Simulation summary

Task: estimate the DFT (PBEsol) result for CuAg5 (space group Cmmm).
Answer: calculated bandgap energy 0.00 eV

Task: estimate the SCAN result for As2 Ca1 La1 Pd2 (space group P-3m1, No. 164) ((0001) plane strained biaxially by -2.25%).
Answer: density of states within about 0.2 eV of the Fermi energy 0.214 states/eV per atom

Task: estimate the hybrid DFT (HSE06) result for InGa3AsSb3 (space group P3m1).
Answer: calculated bandgap energy 0.00 eV

Q: What does hybrid DFT (HSE06) give for Mo1 Nb1 (space group Pm-3m, No. 221)?
A: The elastic tensor component C<sub>44</sub> is 37.63 GPa, the Poisson's ratio ν<sub>H</sub> in the Hill approximation is 0.376, the longitudinal sound velocity v<sub>l</sub> (polycrystalline) is 5.788 km/s, the polycrystalline transverse sound velocity is 2.583 km/s and the Θ<sub>D</sub> (elastic) is 341.2 K.
In experiments on Nb0.5Mo0.5 (alloy, bcc, Im-3m), the Debye temperature is 380 K (calorimetric).